When cubic Lu2SnTe4 [No. 227] is calculated with r2SCAN+rVV10, the lowest optical phonon frequency at Γ is 35 cm-1 and the maximum phonon frequency ω_max is 160 cm-1.
We ran r2SCAN+D4 on rhombohedral ZrNF (zirconium nitride fluoride) [No. 166] and found that its lowest optical phonon frequency at Γ is 161 cm-1, its maximum phonon frequency ω_max at Γ (with NAC) is 747 cm-1 and its smallest principal static dielectric constant is 16.24.
We ran r2SCAN+rVV10 on orthorhombic KLi6I7 [No. 36] and found that its lowest optical phonon frequency at Γ is 17 cm-1 and its maximum phonon frequency ω_max at Γ (with NAC) is 338 cm-1.
When monoclinic BaCd2I6 [No. 13] is calculated with r2SCAN+rVV10, the lowest optical phonon frequency at Γ is -3 cm-1, the maximum phonon frequency ω_max at Γ (with NAC) is 178 cm-1 and the smallest principal static dielectric constant is 6.79.